First-principles data

BEEF-vdW predicts that Zr4CuPdAs6 (space group I-42m) (remark: doubtful) has an energy of mixing from Zr2PdAs3 and Zr2CuAs3 in the P-4m2 structure of -5.197 meV/atom.